Task: estimate the MACE-MPA-0 (machine-learned potential) result for Bi3AlO (Pm-3m).
Answer: longitudinal speed of sound in a polycrystal 3.162 km/s, transverse speed of sound in a polycrystal 1.028 km/s and elastic Debye temperature 117.6 K

Task: estimate the DFT (PBEsol) result for Au1 In1 Ni1 (Imma, #74).
Answer: longitudinal speed of sound in a polycrystal 4.027 km/s, transverse speed of sound in a polycrystal 2.094 km/s and elastic Debye temperature 266.4 K

Q: What does MACE-MPA-0 (machine-learned potential) give for Cd1 Pd4 Sc1 (F-43m, #216)?
A: The longitudinal speed of sound in a polycrystal is 4.372 km/s, the transverse speed of sound in a polycrystal is 2.154 km/s and the elastic Debye temperature is 276.9 K.

Task: estimate the PET-OMAD-S (machine-learned potential) result for Au1 Mg1 Pd1 Y1 (F-43m, #216).
Answer: longitudinal speed of sound in a polycrystal 3.640 km/s, transverse speed of sound in a polycrystal 1.513 km/s and elastic Debye temperature 190.3 K

Task: estimate the DFT (PBEsol) result for C1 N2 Nb1 Ta2 (Pm, #6).
Answer: longitudinal speed of sound in a polycrystal 6.677 km/s, transverse speed of sound in a polycrystal 3.792 km/s and elastic Debye temperature 556.4 K

Task: estimate the DFT (PBEsol) result for Al1 Ru2 Sn1 (P4/mmm, #123).
Answer: longitudinal speed of sound in a polycrystal 6.102 km/s, transverse speed of sound in a polycrystal 3.393 km/s and elastic Debye temperature 459.2 K

Task: estimate the BEEF-vdW result for Be1 Mg1 Te4 Zn2 (P-42m, #111).
Answer: longitudinal speed of sound in a polycrystal 3.832 km/s, transverse speed of sound in a polycrystal 2.101 km/s and elastic Debye temperature 226.0 K

Task: estimate the DFT (PBEsol) result for Cu1 Mn1 O6 Sr4 (C2/m, #12).
Answer: longitudinal speed of sound in a polycrystal 5.415 km/s, transverse speed of sound in a polycrystal 2.985 km/s and elastic Debye temperature 407.6 K